Calculations on the (101̄0) surface of hexagonal Sc₃NiAl₃Si₂ (P6̄2m) (5.7 Å slab) with r2SCAN meta-GGA yield a surface energy of 1.50 J m-2.
Calculations on the (010) surface of Ru3CuAl6 (Amm2) (4.3 Å film) with MACE-MPA-0 (machine-learned potential) yield a surface energy of 1.55 J m-2.
With SevenNet-0 (machine-learned potential), we obtain for the (001) surface of Fe2Ir (Cmcm) (6.0 Å film) (remark: not the ground state) a surface energy of 1.80 J m-2.
With rMS-RPBEl, we obtain for the (110) surface of tetragonal In₂PSb (I4̄2d) (4.4 Å slab) (remark: doubtful: it includes the strain energy of another functional's geometry) a surface energy of 0.31 J m-2.
Calculations on the (112̄0) surface of trigonal In₂Al₂AsSb₃ (P3m1) (8.8 Å slab) with r2SCAN meta-GGA yield a surface energy of 0.47 J m-2.
With r2SCAN meta-GGA, we obtain for the (010) surface of In3Se4 (C2/m) (9.9 Å film) a surface energy of 0.31 J m-2.
With HSE12, we obtain for the (101̄0) surface of hexagonal Ta₂RuFe₃ (P6₃/mmc) (4.1 Å slab) (remark: doubtful: it includes the strain energy of another functional's geometry) a surface energy of 2.38 J m-2.
With rVV10, we obtain for the (110) surface of orthorhombic TiWB₂ (Amm2) (6.6 Å slab) (remark: doubtful: it includes the strain energy of another functional's geometry) a surface energy of 3.38 J m-2.
With LDA+U, we obtain for the (010) surface of güggenite (MgCu₂O₃) (4.7 Å slab) (remark: doubtful: it includes the strain energy of another functional's geometry) a surface energy of 1.77 J m-2.
With DFT (PBEsol), we obtain for the (0001) surface of TaRu3 (R-3m) (21.9 Å film) a surface energy of 2.58 J m-2.
With DFT-LDA, we obtain for the (001) surface of BaCdS2 (Pnma) (13.8 Å film) a surface energy of 0.69 J m-2.
With mBEEF, we obtain for the (101) surface of tetragonal Ta₅WRu₄ (P4/mmm) (9.4 Å slab) (remark: doubtful: it includes the strain energy of another functional's geometry) a surface energy of 2.84 J m-2.
Calculations on the (100) surface of tetragonal SrAuBi₂ (P4/nmm) (7.1 Å slab) with r2SCAN meta-GGA yield a surface energy of 0.48 J m-2.
Calculations on the (100) surface of tetragonal BaAuIn₃ (I4mm) (9.5 Å slab) with MACE-MPA-0 (machine-learned potential) yield a surface energy of 0.52 J m-2.
With HISS, we obtain for the (010) surface of monoclinic InAlSe₂ (Cc) (8.7 Å slab) (remark: doubtful: it includes the strain energy of another functional's geometry) a surface energy of 0.07 J m-2.
Calculations on the (010) surface of monoclinic Ga₂AlBAs₄ (Cm) (7.7 Å slab) with r2SCAN+rVV10 yield a surface energy of 0.82 J m-2.
With MACE-MPA-0 (machine-learned potential), we obtain for the (010) surface of monoclinic BaAs₃ (P2₁/c) (7.8 Å slab) a surface energy of 0.36 J m-2.
Calculations on the (110) surface of CsCl-type LuCd (Pm3̄m) (7.7 Å slab) with r2SCAN+SOC yield a surface energy of 1.15 J m-2.
With MACE-MPA-0 (machine-learned potential), we obtain for the (100) surface of Fe2CoPdNi2 (C2/m) (15.1 Å film) a surface energy of 2.00 J m-2.
With r2SCAN meta-GGA, we obtain for the (010) surface of monoclinic Sc₆GeTe₅ (C2/m) (6.1 Å slab) a surface energy of 0.66 J m-2.
Calculations on the (010) surface of orthorhombic Rb₂PdO₂ (Cmc2₁) (22.3 Å slab) with HSE06 hybrid DFT yield a surface energy of 0.57 J m-2.
Calculations on the (100) surface of tetragonal SrVCoP₂ (I4̄m2) (3.8 Å slab) with HSE06 hybrid DFT (remark: doubtful: it includes the strain energy of another functional's geometry) yield a surface energy of 0.90 J m-2.
Calculations on the (110) surface of tetragonal Ta₂Ir₂AlSb (I4̄2d) (4.3 Å slab) with DFT (PBEsol) yield a surface energy of 2.23 J m-2.
Calculations on the (001) surface of orthorhombic La₂PtPd₂ (Immm) (12.1 Å slab) with rev-vdW-DF2 (remark: doubtful: it includes the strain energy of another functional's geometry) yield a surface energy of 1.54 J m-2.
With DFT-LDA, we obtain for the (110) surface of cubic MgZrPtPd (F4̄3m) (13.7 Å slab) (remark: doubtful: it includes the strain energy of another functional's geometry) a surface energy of 1.57 J m-2.
With r2SCAN meta-GGA, we obtain for the (010) surface of orthorhombic AuAl (Pnma) (3.5 Å slab) a surface energy of 1.12 J m-2.
With r2SCAN+SOC, we obtain for the (110) surface of TaW2Mo (F-43m) (11.2 Å film) a surface energy of 3.29 J m-2.
Calculations on the (010) surface of Mg3HfTi2N6 (C2/m) (4.6 Å film) with HSEsol (remark: doubtful: it includes the strain energy of another functional's geometry) yield a surface energy of 3.18 J m-2.
Calculations on the (110) surface of tetragonal RuPt₈ (I4/mmm) (17.6 Å slab) with HSE06 hybrid DFT (remark: doubtful: it includes the strain energy of another functional's geometry) yield a surface energy of 1.88 J m-2.
With SevenNet-l3i5 (machine-learned potential), we obtain for the (110) surface of cubic potassium hexafluorogermanate (Fm3̄m) (5.8 Å slab) a surface energy of 0.17 J m-2.
Calculations on the (110) surface of monoclinic Pd₅Ge (C2/m) (8.9 Å slab) with HSE06 hybrid DFT (remark: doubtful: it includes the strain energy of another functional's geometry) yield a surface energy of 1.31 J m-2.
Calculations on the (110) surface of orthorhombic SrNiAl₂ (Cmcm) (7.7 Å slab) with DFT (PBEsol) yield a surface energy of 1.11 J m-2.